- ordered Sn0.5Ge0.25Si0.25 in Ama2, No. 40, neutral Si-on-Ge antisite defect (Si_Ge), supercell size: 32 atoms: optPBE-vdW electronic density of states near the Fermi level (within about 0.4 eV) 0.132 states/eV per atom
- Nb2RhAl3 in P6_3/mmc, No. 194, neutral Rh-on-Al antisite defect (Rh_Al), supercell size: 36 atoms: HSE06 hybrid DFT electronic density of states near the Fermi level (within about 0.4 eV) 0.512 states/eV per atom